Mg₈TiSi₃O₁₆ (#6) / MACE-MPA-0+D3(BJ) (machine-learned potential) / atomic volume 10.7 Å³ per atom